compound	symmetry	theory	result
monoclinic CrSb(PO$_{4}$)$_{2}$	P2$_{1}$/m	r²SCAN+U	sizes of spin moments (with spin-orbit coupling, Cr) 2.41 μB
tetragonal Y$_{5}$Mn$_{2}$Bi	I4/mcm	DFT-r2SCAN	sizes of spin moments (with spin-orbit coupling, Mn) 3.84 μB
tetragonal V$_{2}$NiPt$_{9}$	P4/mmm	DFT-r2SCAN	sizes of spin moments (with spin-orbit coupling, V) 1.40 μB; sizes of spin moments (with spin-orbit coupling, Ni) 1.00 μB; net spin moment (with spin-orbit coupling) 1.73 μB per formula unit
tetragonal FePd$_{2}$Pt$_{9}$	P4/mmm	DFT-r2SCAN	sizes of spin moments (with spin-orbit coupling, Fe) 3.55 μB